{"compound": "initially bare amorphous Al2O3 surface at an adsorbed HCl coverage of 9.9 nm⁻²", "system": "reaction HCl(g) → HCl(surface, split or whole), 1.11 nm² slab cell", "method": "RPA@PBEsol//r2SCAN+rVV10", "remark": "not checked against measurements; a rebuilt layer, which a real surface needn't reach; one patch of a glass that a learned potential made", "coverage-averaged reaction energy, 0 → this coverage [eV]": -0.93}